Zn2Al2Te5 in P2_1, Sb atom occupying a Te lattice site by the study of a defect (r²SCAN, along one configuration coordinate) => full width at half maximum of the defect emission at 300 K 0.32 eV, total Huang-Rhys (HR) factor of the defect centre 15.3